compound	symmetry	case	theory	remark	residual (zero-temperature) resistivity [μΩ·cm]	ρ_res/c (c = defect concentration) [μΩ cm per % of sites]
ruthenium aluminide	Pm-3m, #221	germanium atoms randomly occupying aluminum lattice sites, Al-site fraction 24%, overall site fraction 11.8/100, no phonons, direction-averaged	PBEsol + Kubo-Greenwood	-	4.0	0.34
CoSi2	Fm-3m	randomly placed Sb atoms on Si sites, 12.1 per 100 lattice sites, or 18% of the Si sites, atoms at rest, averaged over directions	PBEsol + Kubo-Greenwood	the extrapolation to zero broadening is over 20% unsure	18.0	1.5
dicobalt silicide	Pnma, #62	O atoms randomly occupying interstitial sites, 12.0 defects per 100 lattice sites, initialized ferromagnetically, no phonons, orientationally averaged, Mott two-current model without spin mixing	r2SCAN + Kubo-Greenwood on PBEsol geometries	not checked against measurements; spin mixing could raise it; the host has few or slow carriers, so it may be off severalfold; any ferromagnetism of this host is weak, and may not be real; this functional tends to overestimate metals' moments	225	19
titanium disilicide	Fddd, #70	chlorine atoms randomly occupying silicon lattice sites, Si-site fraction 9%, overall site fraction 6.2/100, no phonons, direction-averaged	r2SCAN + Kubo-Greenwood on PBEsol geometries	-	108	17